DFT results

Crystal & Space group & Theory & Bulk modulus [GPa] \\
\hline
CsRbCd$_2$Bi$_2$ & #99 & DFT (PBEsol) & 18 \\